Computed values

compound & symmetry & case & method & remark & result \\
\hline
Fr2CuAgS3O & Cm & - & HISS & - & bulk modulus 17 GPa \\
ZnAu2Sr & R-3m & at the lattice parameters of SrRh2Zn & DFT (r2SCAN) & - & mean distance to the nearest neighbour 2.776 Å; mean distance from the Au site to its 7 nearest neighbours 2.815 Å \\
CuPdMnGe2 & I-4m2 & - & N12 & - & net magnetic moment 0.66 μB per atom \\
SnInAgTa & Pmmm & - & hybrid DFT (HSE06) & doubtful: it includes the strain energy of another functional's geometry & formation energy 0.27 eV per atom \\
ScMgPt2Al & I-4m2 & - & hybrid DFT (HSE06) & - & bulk modulus 119 GPa \\
YAcNa2S4 & P2/m & at a pressure of 3 GPa & PET-MAD-S 1.6 (machine-learned potential) & without LO-TO splitting & highest zone-center phonon frequency 309 cm⁻¹ \\
TiHf3Se8 & P1 & - & DFT (r2SCAN) & - & hole mass (harmonic mean over directions) 0.337 m_e; highest zone-centre vibration of the computed cell 254.2 cm⁻¹; energy of mixing from HfSe2 and TiSe2 in the P21/c structure 9.112 meV/atom \\
Fe2MgO3 & C2/m & at a pressure of 3 GPa & optB88-vdW & not the ground state & density of states within about 0.4 eV of the Fermi level 0.657 states/eV per atom; largest spin moment on one atom 3.391 μB \\
HfTiC2 & R-3m & at the lattice parameters of TiVC2 & DFT (r2SCAN) & - & computed band gap 0.00 eV \\
Al2CS & P-4m2 & - & MACE-MPA-0 (machine-learned potential) & - & bulk modulus 115 GPa \\
PtPdSb2 & P-3m1 & - & DFT (r2SCAN) & - & lattice constant a 4.127 Å; lattice constant c 5.637 Å; density 10.88 g/cm³; mean distance to the nearest neighbour 2.756 Å; mean distance from Pd to its 8 nearest neighbours 2.800 Å \\
Hg2MgTe3 & Cmc21 & - & hybrid DFT (HSE06) & - & formation energy -0.52 eV per atom \\